Calculated properties

Compound & Space group & Functional & Result \\
\hline
tetragonal B3Mn5 & No. 140 & r2SCAN meta-GGA & density 7.00 g/cm³; energy above competing phases 42 meV/atom; cohesive energy 4.65 eV/atom; states at Fermi level 0.39 per eV per atom \\
cubic MgMn3Ni4Sb4 & No. 215 & r2SCAN meta-GGA & density 7.27 g/cm³; energy above competing phases 10 meV/atom; cohesive energy 3.73 eV/atom; states at Fermi level 0.37 per eV per atom \\
MnGeO4 & Pmma & r2SCAN meta-GGA & density 5.73 g/cm³; energy above competing phases 2 meV/atom; cohesive energy 4.99 eV/atom \\
VMn & Pm-3m & OFR2 & density 7.64 g/cm³; states at Fermi level 0.25 per eV per atom \\
monoclinic S2Te & No. 5 & r2SCAN+rVV10 & density 3.94 g/cm³; energy above competing phases 52 meV/atom; cohesive energy 2.83 eV/atom \\
monoclinic LaN5Sr3W & No. 14 & r2SCAN meta-GGA & density 5.91 g/cm³; energy above competing phases 37 meV/atom; cohesive energy 5.34 eV/atom \\
SbS2F6 & C2 & r2SCAN+rVV10 & density 3.57 g/cm³; energy above competing phases 14 meV/atom; cohesive energy 3.45 eV/atom \\
orthorhombic Ag3AsSn6 & No. 26 & r2SCAN meta-GGA & density 7.67 g/cm³; energy above competing phases 93 meV/atom; cohesive energy 3.03 eV/atom; states at Fermi level 0.37 per eV per atom \\
InAlSnO4 & Pc & r2SCAN meta-GGA & density 5.88 g/cm³; energy above competing phases 75 meV/atom; cohesive energy 5.11 eV/atom \\
Mg6As & P-3 & r2SCAN meta-GGA & density 2.25 g/cm³; energy above competing phases 92 meV/atom; cohesive energy 2.07 eV/atom; states at Fermi level 0.33 per eV per atom \\
hexagonal Al2N6W3 & No. 182 & r2SCAN meta-GGA & density 10.73 g/cm³; energy above competing phases 10 meV/atom; cohesive energy 6.40 eV/atom \\
trigonal B7Cl6CoMnMo4N7NiS7Se & No. 147 & r2SCAN+rVV10 & density 3.67 g/cm³; energy above competing phases 32 meV/atom; cohesive energy 5.40 eV/atom \\
trigonal CoNi2Sb4Ti & No. 156 & r2SCAN+rVV10 & density 8.00 g/cm³; energy above competing phases 48 meV/atom; cohesive energy 4.21 eV/atom; states at Fermi level 0.35 per eV per atom \\
tetragonal InMoO3 & No. 129 & r2SCAN meta-GGA & density 5.55 g/cm³; energy above competing phases 240 meV/atom; cohesive energy 4.95 eV/atom \\
SrLa3Ni2O8 & Amm2 & r2SCAN+U & density 6.73 g/cm³; energy above competing phases -12 meV/atom \\
HfO(NO3)2 & Immm & r2SCAN+rVV10 & density 3.95 g/cm³; energy above competing phases 143 meV/atom; cohesive energy 4.81 eV/atom \\